{"compound": "magnesium metasilicate (MgSiO₃)", "system": "slab cut parallel to the (100) plane, ~12 Å thick, indexed on the ordered crystal's axes, outermost O replaced by S", "method": "vdW-DF-C09", "electron affinity [eV]": 3.38}
{"compound": "(010) NaLiSb₂Se₄ surface", "space_group": "Cm", "system": "film thickness 8.6 Å", "method": "HSE06@PBE", "electron affinity [eV]": 4.35}
{"compound": "(112̄0) wurtzite aluminum antimonide surface", "system": "film thickness 8.7 Å", "method": "RPBE", "electron affinity [eV]": 3.66, "experimental value": "AlSb (zincblende, F-43m): electron affinity 3.53 eV (single crystal)"}
{"compound": "Mo₂TeS₃", "space_group": "Cm", "system": "2D slab, 2-layer slab", "method": "DFT-LDA", "remark": "doubtful", "electron affinity [eV]": 3.83}
{"compound": "CdAs", "space_group": "Pbca", "system": "(001) surface, 4.1 Å film", "method": "PBE+D4", "electron affinity [eV]": 3.39}
{"compound": "barium zirconate (BaZrO₃)", "space_group": "I4/mcm", "system": "(100)-oriented surface, film thickness 9.0 Å", "method": "PBE0@PBE", "electron affinity [eV]": 1.42}
{"compound": "(100) orthorhombic silver selenide surface", "system": "film thickness 4.5 Å", "method": "DFT (PBEsol)", "electron affinity [eV]": 4.23}
{"compound": "IrPdSi2", "space_group": "Pmn21", "system": "(100) surface, 7.0 Å film", "method": "DFT-LDA", "electron affinity [eV]": 4.80}
{"compound": "MoSSe", "space_group": "Pnma", "system": "2D slab, 4-layer slab", "method": "HSE06@PBE", "electron affinity [eV]": 3.77}
{"compound": "lithium indium diselenide (LiInSe₂)", "space_group": "Pna2₁", "system": "(010)-oriented surface, film thickness 4.3 Å", "method": "PBEsol+D3", "electron affinity [eV]": 4.11}
{"compound": "tungsten trisulfide (WS₃)", "space_group": "P4/ncc", "system": "2D slab, 1 layer thick", "method": "DFT-LDA", "electron affinity [eV]": 4.80}
{"compound": "α-Sn", "space_group": "Fd-3m", "system": "(110) surface, 4.7 Å film, hydrogen-capped", "method": "DFT (PBE)", "electron affinity [eV]": 3.72}
{"compound": "diindium pentatelluride (In₂Te₅)", "system": "2D slab", "method": "WC", "electron affinity [eV]": 3.89}
{"compound": "(001) trirutile zinc antimonate surface", "system": "film thickness 9.3 Å", "method": "PBE+D3(BJ)", "electron affinity [eV]": 6.28}
{"compound": "MgZnO2", "space_group": "P4/mmm", "system": "(110) surface, 6.4 Å film", "method": "DFT (PBEsol)", "electron affinity [eV]": 3.33}
{"compound": "zirconia (ZrO₂)", "system": "slab cut parallel to the (101) plane, approx. thickness 15 Å, Se instead of the outermost O", "method": "DFT (PBEsol)", "electron affinity [eV]": 4.69}